At the r2SCAN+rVV10 level, a (110)-oriented Fe<sub>2</sub>Zn surface (I4/mmm) shows a work function of 4.81 eV.
According to r2SCAN, the (131) surface of TiNb2C3 (C2/m) has a work function of 3.62 eV.
According to r2SCAN, a (001)-oriented Ca<sub>2</sub>NiPd<sub>2</sub> surface (Immm) (nonmagnetic calculation) has a work function of 2.20 eV.
According to r2SCAN, a (10-14)-oriented Nb<sub>3</sub>O surface (R-3c) has a work function of 3.63 eV.
At the r2SCAN level, a (10-10)-oriented Hf<sub>5</sub>NiSb<sub>3</sub> surface (P6<sub>3</sub>/mcm) (nonmagnetic calculation) shows a work function of 4.16 eV.
At the r2SCAN level, the (130) surface of Y4BiS2 (Cmcm) shows a work function of 3.06 eV.
According to r2SCAN, a (20-3)-oriented LiTi<sub>3</sub>O<sub>6</sub> surface (C2/m) has a work function of 3.59 eV.
At the r2SCAN level, a (112)-oriented NbRhSi surface (Pnma) shows a work function of 4.59 eV.
At the r2SCAN level, a (31-1)-oriented Th<sub>2</sub>Mo<sub>2</sub>C<sub>3</sub> surface (C2/m) shows a work function of 3.11 eV.
At the r2SCAN+rVV10 level, a (151)-oriented Ta<sub>3</sub>NbB surface (Cmcm) shows a work function of 4.05 eV.
According to r2SCAN, a (01-12)-oriented Sc<sub>2</sub>RuZn<sub>3</sub> surface (R-3m) has a work function of 3.68 eV.
At the r2SCAN level, a (10-1)-oriented MgNiAl<sub>3</sub> surface (P2<sub>1</sub>/m) (nonmagnetic calculation) shows a work function of 3.42 eV.